Calculations on the (110) surface of PdIn [Pm-3m] with LDA yield a γ_surf of 1.04 J/m².
Calculations on an Al₄CdAs₄S(11-20) slab [R3m] with r2SCAN yield a γ_surf of 0.76 J/m².
Calculations on a Ga₇YLa₈O₂₄(11-23) slab [R-3] with r2SCAN yield a γ_surf of 1.23 J/m².
With r2SCAN, we obtain for a HfGe(110) slab [Pnma] a γ_surf of 1.46 J/m².
Calculations on an Al₆Zr₇Sc(20-23) slab [P-6m2] with r2SCAN yield a γ_surf of 1.95 J/m².
Calculations on the (102) surface of Li2Hg3Cd6GeTe4Se8 [P222] with r2SCAN+rVV10 yield a γ_surf of 0.49 J/m².
Calculations on a Zr₃YN₄(10-11) slab [P6₃/mmc] with r2SCAN yield a γ_surf of 2.05 J/m².
With r2SCAN+rVV10, we obtain for the (100) surface of Mg5N2Te2 [Pbam] a γ_surf of 0.87 J/m².
With r2SCAN, we obtain for a W₃TiCs₂O₁₂(21-31) slab [R3m] a γ_surf of 0.69 J/m².
Calculations on the (011) surface of La3Fe2Sb6 [P21/m] with r2SCAN yield a γ_surf of 0.77 J/m².
With r2SCAN, we obtain for a TiCa₃O₅(110) slab [P4/mmm] a γ_surf of 0.74 J/m².
With r2SCAN+rVV10, we obtain for the (2-1-16) surface of MgZrCl6 [P-31c] a γ_surf of 0.23 J/m².
With r2SCAN+rVV10, we obtain for a SnIn₂ZnN₄(110) slab [Pmn2₁] a γ_surf of 1.57 J/m².
Calculations on an AlZn₃CuPt₉Ni₂(201) slab [P4/mmm] with r2SCAN yield a γ_surf of 1.84 J/m².
Calculations on an Y₂BaTe₄(103) slab [I-42d] with r2SCAN+rVV10 yield a γ_surf of 0.64 J/m².
Calculations on a Ga₃Be₂Cu₃Te₈(102) slab [P-4] with r2SCAN+rVV10 yield a γ_surf of 0.55 J/m².